Q: What does r²SCAN+U, by a search for non-collinear orders give for the copper iron rhodium oxide CuFeRh2O5 [P63/mmc]?
A: The net moment with spins free to turn is 0.00 μB per formula unit.

Task: estimate the r²SCAN+U, by a search for non-collinear orders result for HTB-FeF3 [Cmcm].
Answer: net moment with spins free to turn 0.00 μB per formula unit

Task: estimate the r²SCAN+U, by a search for non-collinear orders result for the iron oxide Fe3O4 [C2/m].
Answer: net moment with spins free to turn 2.61 μB per formula unit

Q: What does r²SCAN, by a search for non-collinear orders give for the rubidium copper manganese selenide RbCuMnSe2 [I-4m2]?
A: The net moment with spins free to turn is 0.00 μB per formula unit.

Task: estimate the r²SCAN+U, by a search for non-collinear orders result for Cu3TcO4 [P-43m].
Answer: net moment with spins free to turn 0.00 μB per formula unit

Q: What does r²SCAN+U, by a search for non-collinear orders give for Mo2TcO8 [C2/m]?
A: The net moment with spins free to turn is 0.00 μB per formula unit.

Q: What does r²SCAN+U, by a search for non-collinear orders give for Ca1 Cu3 Ge1 O12 Tc3 [R-3]?
A: The net moment with spins free to turn is 0.99 μB per formula unit.

Q: What does r²SCAN+U, by a search for non-collinear orders give for Cd3 Cu1 F1 O13 Os4 [Cm]?
A: The net moment with spins free to turn is 0.08 μB per formula unit.

Task: estimate the r²SCAN+rVV10, by a search for non-collinear orders result for the manganese sulfide Mn3S4 [C2/m].
Answer: net moment with spins free to turn 0.00 μB per formula unit

Q: What does r²SCAN, by a search for non-collinear orders give for Fe3 Li2 Na3 O15 Ti2 Zr2 [P3]?
A: The net moment with spins free to turn is 0.00 μB per formula unit.

Task: estimate the r²SCAN+U, by a search for non-collinear orders result for hexagonal FeInO3 [P63/mmc].
Answer: net moment with spins free to turn 0.00 μB per formula unit

Q: What does r²SCAN, by a search for non-collinear orders give for La1 Na3 O12 Os2 Si2 [Pn-3]?
A: The net moment with spins free to turn is 0.00 μB per formula unit.

Q: What does r²SCAN+U, by a search for non-collinear orders give for the calcium iron rhodium oxide Ca3FeRhO6 [R-3c]?
A: The net moment with spins free to turn is 0.00 μB per formula unit.

Task: estimate the r²SCAN, by a search for non-collinear orders result for the manganese iridium boride MnIr2B [R3m].
Answer: net moment with spins free to turn 0.00 μB per formula unit

Task: estimate the r²SCAN, by a search for non-collinear orders result for the molybdenum manganese aluminum germanide MoMn3Al2Ge2 [P-4m2].
Answer: net moment with spins free to turn 4.65 μB per formula unit

Q: What does r²SCAN+U+rVV10, by a search for non-collinear orders give for the manganese fluoride MnF6 [P-1]?
A: The net moment with spins free to turn is 1.00 μB per formula unit.

Task: estimate the r²SCAN, by a search for non-collinear orders result for the manganese indium aluminum oxide MnIn2AlO6 [P-6m2].
Answer: net moment with spins free to turn 0.00 μB per formula unit

Q: What does r²SCAN+U, by a search for non-collinear orders give for the bismuth iron oxide BiFeO3 [P213]?
A: The net moment with spins free to turn is 0.00 μB per formula unit.

Q: What does r²SCAN, by a search for non-collinear orders give for the Fe-Ga compound FeGa3 [P63/mmc]?
A: The net moment with spins free to turn is 0.00 μB per formula unit.

Task: estimate the LDA, by a search for non-collinear orders result for the manganese osmium boride MnOs2B2 [P-3m1].
Answer: net moment with spins free to turn 0.00 μB per formula unit

Q: What does r²SCAN+U, by a search for non-collinear orders give for Zn2NiO3 [P-3m1]?
A: The net moment with spins free to turn is 0.00 μB per formula unit.

Q: What does r²SCAN+U, by a search for non-collinear orders give for the calcium zinc iron oxide CaZn3Fe8O16 [C2]?
A: The net moment with spins free to turn is 30.00 μB per formula unit.

Task: estimate the r²SCAN+U, by a search for non-collinear orders result for Ge1 Li2 Mn2 O5 [Cmc21].
Answer: net moment with spins free to turn 0.00 μB per formula unit